Formula & Space group & System & Theory & Volume per atom [A^3/atom] \\
\hline
LiCo$_2$Rh & No. 6 & - & r2SCAN meta-GGA & 11.9 \\
LaCrNbO$_7$ & No. 2 & treated as non-magnetic & r2SCAN+rVV10 & 14.1 \\
CaNi$_3$Se$_4$ & No. 223 & - & r2SCAN meta-GGA & 19.0 \\
Cs2AgScF6 & Fm-3m & - & r2SCAN meta-GGA & 18.1 \\